First-principles data

According to DFT (PBEsol), Au incorporated on the Ag sublattice (Au_Ag) in AgAl3 (C2/m, #12) (1 out of 9) has a lattice constant a of 5.006 Å, a lattice constant b of 2.901 Å, a lattice constant c of 9.128 Å, a mean distance from the doped site to its 12 nearest neighbours of 2.841 Å and a change in volume per atom of 0.108 %.